DFT results

- HfTaSe2Te2 in Cm, sheet, 1 layer: HSE03 calculated band gap 0.00 eV